RuOsB2 (space group Imm2) was studied in r2SCAN, where its volume per atom equals 10.2 Å^3/atom.
cubic Ir₄InSb₁₂ (space group #204) was studied in r2SCAN, where its volume per atom equals 24.3 Å^3/atom.